When the reaction [C4H9S]* + MoO2Cl2 → Cl* + [C4H9S]MoO2Cl* at a full inhibitor layer of butanethiol (bound by BuSH + OH* → C4H9S* + H2O; 3.8 per nm²), less one molecule per cell, on monoclinic HfO$_2$($\bar{1}$11) hydroxylated to 2.3 OH/nm² at terminal sites and 2.3 OH/nm² at bridging sites (1.31 nm² cell) is calculated with HSE06-D3(BJ)//r2SCAN+rVV10 (remark: not checked against measurements; from a constrained structure, not a true saddle), the apparent activation energy relative to the separated reactants is -1.41 eV and the activation barrier relative to the adsorbed state is 0.79 eV.